DFT results

## (100)-oriented orthorhombic Ti-V compound TiV₅ surface in No. 65, 10.8 Å film
HSE06 results
calculated band gap: 0.0 eV

## Ti6GeSi2 in P-62m
HSE06 results
calculated band gap: 0.0 eV

## beta-RbCrCl3 in C2/m
HSE06 results
remark: not the ground state; doubtful: the cells may differ in a second way, such as a distortion that only some of them made, so their differences needn't come from the stated change
calculated band gap: 3.0 eV

## orthorhombic Zr-Cr-Ti-Mn compound Zr₄Cr₂Ti₅Mn in No. 38
HSE06 results
calculated band gap: 0.0 eV

## (100)-oriented orthorhombic Ir-Pt compound Ir₅Pt surface in No. 65, 7.7 Å film
r2SCAN+SOC results
calculated band gap: 0.0 eV

## (0001)-oriented rhombohedral Mg-Sc-Pt compound Mg₈ScPt₆ surface in No. 148, 10.8 Å film
optB88-vdW results
calculated band gap: 0.0 eV

## (110)-oriented tetragonal Zr-Nb-In compound Zr₂NbIn surface in No. 123, 12.4 Å film
HSE12s+SOC results
calculated band gap: 0.0 eV

## (100)-oriented tetragonal Au-Cu compound Au₃Cu surface in No. 139, 4.0 Å film
PBEsol results
calculated band gap: 0.0 eV
experiment: bulk Au3Cu (ordered L1_2, Pm-3m): band gap 0 eV (metallic, no gap)

## hexagonal yttrium aluminum antimonide (Y₆AlSb₂) in No. 189
HSE06 results
calculated band gap: 0.0 eV

## AuGa in P63/mmc, (11-20) surface, 5.8 Å film
r2SCAN results
calculated band gap: 0.0 eV
experiment: bulk AuGa (B31, Pnma): band gap 0 eV (a metal, no gap)

## monoclinic yttrium nickel fluoride (YNiF₅) in No. 15, (100)-oriented surface, 8.1 Å film
HSE06 results
remark: not the ground state
calculated band gap: 5.5 eV

## (110)-oriented orthorhombic Ca-Au-Zn compound CaAuZn₃ surface in No. 63, 5.1 Å film
PBEsol results
calculated band gap: 0.0 eV

## triclinic zirconium cobalt ruthenium silicide (Zr₄CoRu₃Si₄) in No. 2
HSE06 results
calculated band gap: 0.0 eV

## (101̄0)-oriented NiAs-type BaO surface, 9.7 Å film
HSE06 results
calculated band gap: 1.7 eV
experiment: bulk BaO (Fm-3m): band gap 4.2 eV (single crystal)

## rhombohedral zinc telluride (ZnTe) in No. 166, two-dimensional (2D) nanosheet, 3 layers
rSCAN results
calculated band gap: 1.2 eV
experiment: bulk ZnTe (cubic, F-43m): band gap 2.26 eV (300 K)

## triclinic ordered Hf₀.₅Ti₀.₅S₁.₅Se₀.₅ in No. 1
HSE06+D3(BJ) results
calculated band gap: 0.8 eV

## Cu5Ge in C2/m, (100) surface, 3.8 Å film
HSE06 results
calculated band gap: 0.0 eV

## orthorhombic lithium zinc chloride (LiZnCl₃) in No. 36, two-dimensional (2D) nanosheet, 2 layers
HSE06+D3(BJ) results
calculated band gap: 6.1 eV

## (101)-oriented tetragonal Sc-Zn-In compound Sc₃Zn₂In surface in No. 123, 9.5 Å film
HSEsol results
calculated band gap: 0.0 eV

## (110)-oriented tetragonal Y-Hf-Ir compound YHfIr₂ surface in No. 123, 4.5 Å film
r2SCAN results
calculated band gap: 0.0 eV

## Cu-Sn compound Cu₂Sn₃, (0001)-oriented slab, about 13 Å thick
HSE06 results
calculated band gap: 0.0 eV

## (101̄0)-oriented trigonal Ni-Cu compound NiCu₅ surface in No. 164, 8.7 Å film
HSE06 results
calculated band gap: 0.0 eV

## iridium cobalt germanide (Ir₂CoGe₄), (110)-oriented slab, about 10 Å thick (on the ordered crystal's own axes)
HSEsol results
calculated band gap: 0.0 eV

## monoclinic calcium scandium copper selenide (CaScCuSe₃) in No. 11, (001)-oriented surface, 16.9 Å film
PBEsol results
calculated band gap: 0.4 eV

## (110)-oriented tetragonal Mg-V-Co compound MgVCo₂ surface in No. 123, 6.1 Å film
PBEsol results
calculated band gap: 0.0 eV

## monoclinic Ag-Cu-Au compound Ag₇CuAu in No. 8
optB86b-vdW results
calculated band gap: 0.0 eV

## Au4Ag3Al in P4/mmm, (110) surface, 10.5 Å film
rMS-RPBEl results
calculated band gap: 0.0 eV

## Mn-Al compound MnAl₃, (100)-oriented slab, about 9 Å thick, with Ga for the outermost Al
HISS results
calculated band gap: 0.0 eV

## (112̄0)-oriented rhombohedral Mg-Sc-Au-In compound MgSc₂Au₄In surface in No. 166, 11.7 Å film
AM05 results
calculated band gap: 0.0 eV

## (100)-oriented orthorhombic Co-Ni compound CoNi₃ surface in No. 44, 4.9 Å film
HSE06 results
calculated band gap: 0.0 eV

## orthorhombic Sc-Fe-Zn compound Sc₆FeZn₅ in No. 71
HSE06 results
calculated band gap: 0.0 eV

## Sc2InN3 in Cmcm, (001) surface, 4.5 Å film
r2SCAN results
calculated band gap: 1.8 eV